Simulation summary

[PBEsol] BiCuO2 in P63/mmc: density = 7.399 g/cm³, mean distance to the nearest neighbour = 1.948 Å, lattice constant a = 3.707 Å, lattice constant c = 11.49 Å, mean distance from the Bi site to its 6 nearest neighbours = 2.394 Å
[HSE06+D3] AsSCl in P21/m: density = 3.251 g/cm³, mean distance to the nearest neighbour = 2.382 Å, lattice constant a = 5.978 Å, lattice constant b = 3.638 Å, lattice constant c = 6.690 Å, β of the conventional cell = 90.06 °
[r2SCAN] BaFBr in P6̄m2, hexagonal: density = 4.876 g/cm³, mean distance to the nearest neighbour = 2.864 Å, lattice constant a = 4.419 Å, lattice constant c = 4.757 Å, mean distance from the Br site to its 12 nearest neighbours = 3.488 Å; vs measured: BaFBr (tetragonal, P4/nmm): density 4.96 g/cm³
[r2SCAN] ordered Sn₂.₅Si₀.₅Pb₂ in R3m, rhombohedral: density = 6.662 g/cm³, mean distance to the nearest neighbour = 2.829 Å, lattice constant a = 4.632 Å, lattice constant c = 58.37 Å, mean distance from the Pb site to its 4 nearest neighbours = 2.950 Å